- Sr₃Sb₂Te₂S₄ in R3̄m, no. 166: r²SCAN+rVV10 and r²SCAN frequency of the most intense IR-active phonon 179 cm-1, integrated IR intensity (strongest peak) 1496 km/mol, sum of infrared (IR) band intensities 6410 km/mol, largest ωLO among the polar modes 292 cm-1
- LaAs3O9 in C2221: r²SCAN frequency of the most intense IR-active phonon 959 cm-1, integrated IR intensity (strongest peak) 1226 km/mol, sum of infrared (IR) band intensities 8342 km/mol, largest ωLO among the polar modes 1027 cm-1
- horváthite-(Y) (NaY(CO₃)F₂): r²SCAN frequency of the most intense IR-active phonon 1546 cm-1, integrated IR intensity (strongest peak) 1683 km/mol, sum of infrared (IR) band intensities 4523 km/mol, largest ωLO among the polar modes 1653 cm-1
- KNaLaTaO₅ in P4/nmm, no. 129: r²SCAN frequency of the most intense IR-active phonon 340 cm-1, integrated IR intensity (strongest peak) 2033 km/mol, sum of infrared (IR) band intensities 5557 km/mol, largest ωLO among the polar modes 856 cm-1
- Ba₂YFeO₆ in Fm3̄m, no. 225: r²SCAN+U and HSE06 frequency of the most intense IR-active phonon 504 cm-1, integrated IR intensity (strongest peak) 5294 km/mol, sum of infrared (IR) band intensities 12526 km/mol, largest ωLO among the polar modes 667 cm-1
- Ag₂MgSiSe₄ in I4̄2m, no. 121: r²SCAN+rVV10 and r²SCAN frequency of the most intense IR-active phonon 261 cm-1, integrated IR intensity (strongest peak) 659 km/mol, sum of infrared (IR) band intensities 1920 km/mol, largest ωLO among the polar modes 437 cm-1
- MnSbO₄ in Cmmm, no. 65: r²SCAN+U and HSE06 frequency of the most intense IR-active phonon 508 cm-1, integrated IR intensity (strongest peak) 2089 km/mol, sum of infrared (IR) band intensities 4640 km/mol, largest ωLO among the polar modes 804 cm-1
- Sr₂Ga₂O₅ in Pbca, no. 61: r²SCAN frequency of the most intense IR-active phonon 284 cm-1, integrated IR intensity (strongest peak) 640 km/mol, sum of infrared (IR) band intensities 4964 km/mol, largest ωLO among the polar modes 743 cm-1
- Sr₂ZnAs₂ in Ibam, no. 72: r²SCAN+rVV10 and r²SCAN frequency of the most intense IR-active phonon 160 cm-1, integrated IR intensity (strongest peak) 345 km/mol, sum of infrared (IR) band intensities 1383 km/mol, largest ωLO among the polar modes 219 cm-1
- Dy(OH)2Cl in P21/m: r²SCAN+rVV10 and r²SCAN frequency of the most intense IR-active phonon 3710 cm-1, integrated IR intensity (strongest peak) 671 km/mol, sum of infrared (IR) band intensities 2933 km/mol, largest ωLO among the polar modes 3730 cm-1
- GeO in Pca21: r²SCAN+rVV10 and r²SCAN frequency of the most intense IR-active phonon 442 cm-1, integrated IR intensity (strongest peak) 463 km/mol, sum of infrared (IR) band intensities 1620 km/mol, largest ωLO among the polar modes 657 cm-1
- Bi₂TeSe₂ in R3m, no. 160: r²SCAN+rVV10 and r²SCAN frequency of the most intense IR-active phonon 75 cm-1, integrated IR intensity (strongest peak) 2105 km/mol, sum of infrared (IR) band intensities 2396 km/mol, largest ωLO among the polar modes 171 cm-1
- YOF in Pbca: r²SCAN frequency of the most intense IR-active phonon 258 cm-1, integrated IR intensity (strongest peak) 323 km/mol, sum of infrared (IR) band intensities 1772 km/mol, largest ωLO among the polar modes 595 cm-1
- CoAlW₂O₈ in P1̄, no. 2: r²SCAN+U and HSE06 frequency of the most intense IR-active phonon 694 cm-1, integrated IR intensity (strongest peak) 1753 km/mol, sum of infrared (IR) band intensities 13399 km/mol, largest ωLO among the polar modes 900 cm-1
- Sr₃CaMn₂O₈ in P4mm, no. 99: r²SCAN+U and HSE06 frequency of the most intense IR-active phonon 328 cm-1, integrated IR intensity (strongest peak) 6417 km/mol, sum of infrared (IR) band intensities 18992 km/mol, largest ωLO among the polar modes 779 cm-1
- perovskite caesium cadmium fluoride: r²SCAN frequency of the most intense IR-active phonon 149 cm-1, integrated IR intensity (strongest peak) 510 km/mol, sum of infrared (IR) band intensities 974 km/mol, largest ωLO among the polar modes 429 cm-1
- MgIn₂Se₂S₂ in R3̄m, no. 166: r²SCAN+rVV10 and r²SCAN frequency of the most intense IR-active phonon 251 cm-1, integrated IR intensity (strongest peak) 820 km/mol, sum of infrared (IR) band intensities 1929 km/mol, largest ωLO among the polar modes 398 cm-1
- AsPS3 in Ima2: r²SCAN+rVV10 and r²SCAN frequency of the most intense IR-active phonon 474 cm-1, integrated IR intensity (strongest peak) 382 km/mol, sum of infrared (IR) band intensities 1056 km/mol, largest ωLO among the polar modes 688 cm-1
- Zr₂Ni₂AlBi in I4̄2d, no. 122: r²SCAN frequency of the most intense IR-active phonon 236 cm-1, integrated IR intensity (strongest peak) 466 km/mol, sum of infrared (IR) band intensities 1959 km/mol, largest ωLO among the polar modes 310 cm-1
- G-La2Si2O7 in P21/c: r²SCAN frequency of the most intense IR-active phonon 918 cm-1, integrated IR intensity (strongest peak) 1147 km/mol, sum of infrared (IR) band intensities 8721 km/mol, largest ωLO among the polar modes 1123 cm-1
- elpasolite Cs₂KCrF₆: r²SCAN+U and HSE06 frequency of the most intense IR-active phonon 504 cm-1, integrated IR intensity (strongest peak) 1437 km/mol, sum of infrared (IR) band intensities 2028 km/mol, largest ωLO among the polar modes 565 cm-1
- SiSF2 in Pnna: r²SCAN+rVV10 and r²SCAN frequency of the most intense IR-active phonon 501 cm-1, integrated IR intensity (strongest peak) 323 km/mol, sum of infrared (IR) band intensities 1220 km/mol, largest ωLO among the polar modes 975 cm-1
- AgScO₂ in P6₃/mmc, no. 194: r²SCAN frequency of the most intense IR-active phonon 344 cm-1, integrated IR intensity (strongest peak) 2224 km/mol, sum of infrared (IR) band intensities 3250 km/mol, largest ωLO among the polar modes 689 cm-1
- Ag₃Bi₃TiSe₈ in R3̄m, no. 166: r²SCAN+rVV10 and r²SCAN frequency of the most intense IR-active phonon 54 cm-1, integrated IR intensity (strongest peak) 4527 km/mol, sum of infrared (IR) band intensities 11014 km/mol, largest ωLO among the polar modes 213 cm-1